{"formula": "BaMgPO4F", "sg": "C2/c", "xc": "PBEsol0", "compression modulus [GPa]": 94}
{"formula": "CdSe", "sg": "P42/mnm", "case": "at the lattice parameters of CdS", "xc": "r2SCAN+D3(BJ)-ATM+SOC", "computed Eg [eV]": 1.41, "measured": "CdSe (phase not stated): band gap = 1.7 eV (n-type electrode)"}
{"formula": "Mg8Cu2AlZn", "sg": "P422", "xc": "optB86b-vdW", "average DOS within approximately ±0.4 eV of the Fermi level [states/eV per atom]": 0.367}
{"formula": "ScPtP", "sg": "P-6m2", "xc": "HSE06", "lowest optical phonon frequency at Γ (imaginary shown as negative) [cm-1]": 66.29}